Calculated properties

Task: estimate the optB86b-vdW result for a bilayer of GaSe-type Ga2SeTe (Te-Ga-Ga-Se from the bottom) on ZrSe2 in AbC BaaB stacking (sites lettered from the bottom, anions in capitals, strained to a common lattice) (remark: not checked against measurements; rough, as the gap is nearly or fully closed; sensitive to the choice of valence shells).
Answer: energy relative to AbC AccA stacking 23.11 meV per unit cell and interlayer spacing between the facing atomic planes 3.307 Å

Q: What does DFT (LDA) give for a bilayer of GaSe-type Ga2SSe (Se-Ga-Ga-S from the bottom) on ZrS2 midway between AbC AccA and AbC BaaB stacking (sites lettered from the bottom, anions in capitals, strained to a common lattice) (remark: not checked against measurements)?
A: The energy relative to AbC AccA stacking is 24.03 meV per unit cell, the interlayer spacing between the facing atomic planes is 3.065 Å and the electrostatic potential step (vacuum above minus below) is -92.9 mV.

Q: What does r2SCAN+rVV10 give for a bilayer of GaSe-type Ga2SSe (Se-Ga-Ga-S from the bottom) on SnS2 with its upper layer shifted 7/12 of the cell's long diagonal from AbC CbbC stacking (sites lettered from the bottom, anions in capitals, strained to a common lattice, AbC AccA is at 1/3) (remark: not checked against measurements)?
A: The energy relative to AbC AccA stacking is 13.33 meV per unit cell, the interlayer spacing between the facing atomic planes is 3.286 Å and the electrostatic potential step (vacuum above minus below) is -194.1 mV.